Calculated properties

With PBE0, we obtain for the Hf_Al–N_O complex in rhombohedral LaAlO₃ [R3̄c] a metastable (2+/1+) CTL above the VBM of 1.81 eV and a metastable (1+/0) CTL above the VBM of 1.75 eV. Calculations on the N_O–Sr_Zr complex in monoclinic ZrO₂ [P2₁/c] with DFT-r2SCAN yield a metastable (4+/3+) CTL above the VBM of -0.31 eV, a metastable (2+/1+) CTL above the VBM of 1.26 eV, a metastable (1−/2−) CTL above the VBM of 1.91 eV and a metastable (2−/3−) CTL above the VBM of 1.69 eV.